## bare Ir(111), surface Ir atom (bonded to 9 Ir, and to Ru of the adsorbate; level with the adsorbate-free surface's top heavy atom) beside intact adsorbed RuCp2, coverage 0.98 per nm²
r2SCAN ΔSCF on r2SCAN+rVV10 geometries results
remark: its lab check passed, but had no case like this; partly dissociated, with a bond stretched by over 18%; at best metastable, as a reacted form is lower
Ir 4f7/2 core-level binding energy (CLBE, Fermi-level reference, aligned to one measured peak): 60.39 eV
Ir 4f7/2 core-level shift with respect to the substrate line: -0.41 eV
initial-state contribution to the substrate-referenced iridium 4f7/2 binding-energy shift: -0.43 eV
screening component of the substrate-referenced iridium 4f7/2 binding-energy shift: 0.02 eV